PbO in Fm-3m | vdW-DF2 | longitudinal speed of sound in a polycrystal: 3.806 km/s | transverse speed of sound in a polycrystal: 2.075 km/s | elastic Debye temperature: 254.3 K
LiVRuSi in F-43m, on the lattice of LiTaRuSi | LDA+SOC (remark: doubtful: the gap is so narrow that the bands may be crossed or inverted) | calculated band gap: 0.13 eV
Al₃Ga₅As₈ in Amm2 | r2SCAN meta-GGA | hole mass (harmonic mean over directions): 0.177 m_e
alpha-N in Pa-3, at a pressure of 0.5 GPa | r2SCAN+D3(BJ) (remark: doubtful: the pseudopotential, basis or grid may have caused an error) | hole mass (harmonic mean over directions): 7.896 m_e
InSbSeTe₂ in R3m, at a pressure of 8 GPa | rev-vdW-DF2 | reflectance at 589 nm: 65.83 % | refractive index at 589 nm: 4.452 | extinction coefficient at 589 nm: 4.732 | refractive index at 193 nm: 1.370 | extinction coefficient at 193 nm: 1.885
InAu₅Pd₆ in P2/m | MACE-MPA-0 (machine-learned potential) | bulk modulus: 137 GPa
Mg₂SiTe₄ in I-42m | SevenNet-l3i5+D3(BJ) (machine-learned potential) | volume: 32.9 Å³/atom
AlGa₃Zn₂O₈ in R-3m | DFT (PBEsol) (remark: without LO-TO splitting) | highest zone-center phonon: 698 cm-1